First-principles data

With PBEsol ΔSCF on r2SCAN+rVV10 geometries, we obtain for a surface Hf atom (bonded to 6 O, and to N of the adsorbate; 1.8 Å below the adsorbate-free surface's top heavy atom) beside intact adsorbed MeNH2 on OH-terminated m-HfO2(-111) (terminal OH: 2.3 nm⁻², bridging OH: 2.3 nm⁻²) (coverage 0.76 per nm²) (remark: its lab check passed, but had no case like this; its calibration, in a metal, may not carry over; less sure for a transition metal in a compound) a binding energy Eb of the hafnium 4f7/2 level with respect to the vacuum level of the surface without adsorbates (calibrated to one measured line) of 21.05 eV.